Computed values

Q: What does LDA give for Ag₃In₄ in I4/mmm ((001)-plane biaxial strain: -3%)?
A: The lattice parameter a is 2.987 angstrom, the lattice parameter c is 30.36 angstrom, the calculated density is 9.601 g/cc, the average distance from each atom to its closest neighbor is 2.968 angstrom, the shortest center-to-vertex distance in the Ag coordination polyhedron is 2.959 angstrom and the longest Ag bond length in the first coordination shell is 2.990 angstrom.

Q: What does PBE+D3(BJ) give for ordered SnS₁.₇₅Se₀.₂₅ in Pm?
A: The lattice parameter a is 6.385 angstrom, the lattice parameter b is 3.688 angstrom, the lattice parameter c is 11.69 angstrom, the calculated density is 4.694 g/cc, the average distance from each atom to its closest neighbor is 2.595 angstrom and the angle β between the conventional lattice vectors a and c is 90.00 degrees.

Task: estimate the PBE result for NaGdO₂ in I4₁/amd.
Answer: lattice parameter a 4.677 angstrom, lattice parameter c 10.63 angstrom, calculated density 6.061 g/cc and average distance from each atom to its closest neighbor 2.342 angstrom
Measurements on NaGdO2 (I41/amd) find a = 4.66, c = 10.53 Å (α-LiFeO2 type).

Task: estimate the PBEsol result for ordered TiSi₀.₅Ge₀.₅ in P-6m2.
Answer: lattice parameter a 3.476 angstrom, lattice parameter c 6.466 angstrom, calculated density 4.821 g/cc, average distance from each atom to its closest neighbor 2.567 angstrom, shortest center-to-vertex distance in the Ti coordination polyhedron 2.556 angstrom and longest Ti bond length in the first coordination shell 2.599 angstrom

Task: estimate the PBEsol result for HfZrN2 in P4/mmm.
Answer: lattice parameter a 3.197 angstrom, lattice parameter c 4.526 angstrom, calculated density 10.69 g/cc, average distance from each atom to its closest neighbor 2.260 angstrom, shortest center-to-vertex distance in the N coordination polyhedron 2.260 angstrom and longest N bond length in the first coordination shell 2.263 angstrom

Q: What does PBE give for AuSn₈Sb in C222 ((100)-plane biaxial strain: +3%)?
A: The lattice parameter a is 6.434 angstrom, the lattice parameter b is 12.95 angstrom, the lattice parameter c is 6.982 angstrom, the calculated density is 7.239 g/cc, the average distance from each atom to its closest neighbor is 2.983 angstrom and the shortest center-to-vertex distance in the Sn coordination polyhedron is 2.935 angstrom.

Q: What does PBEsol give for half-Heusler TiFeTe?
A: The lattice parameter a is 5.809 angstrom, the calculated density is 7.837 g/cc and the average distance from each atom to its closest neighbor is 2.515 angstrom.

Task: estimate the PBE result for Ti₃HfCN₃ in Amm2 ((100)-plane biaxial strain: +2.25%).
Answer: lattice parameter a 3.048 angstrom, lattice parameter b 8.896 angstrom, lattice parameter c 6.303 angstrom, calculated density 7.309 g/cc, average distance from each atom to its closest neighbor 2.169 angstrom and shortest center-to-vertex distance in the N coordination polyhedron 2.166 angstrom